| formula | space group | system | functional | V/N [Å^3/atom] |
|---|---|---|---|---|
| InBP2 | R3m | (10-10) in-plane biaxial strain of -3% | PET-OMat-S (machine-learned potential) | 17.7 |
| Ba6SiN2Te | P-6m2 | - | PBE | 33.1 |
| WMoN | P2/m | - | MACE-MPA-0 (machine-learned potential) | 11.9 |
| ordered InP0.625As0.375 | Pm | - | LDA | 25.9 |
| Fe3Co3Pt2 | Pmmm | - | MACE-MPA-0 (machine-learned potential) | 12.7 |
| ordered Sn0.125Si0.375Ge0.5 | P-4m2 | uniaxial strain ε = -0.8% along [001] | r2SCAN | 22.9 |
| YNi2Ge2 | I4/mmm | - | CHGNet 0.3.0 (machine-learned potential) | 16.2 |
| ordered In0.5Ga0.5Se | P-6m2 | - | LDA | 25.5 |